Task: estimate the DFT-r2SCAN result for Ba2GaTaO6 (P4/mmm) (+2.4% biaxial strain in the (100) plane) (remark: without LO-TO splitting).
Answer: highest Γ-point phonon frequency 668 1/cm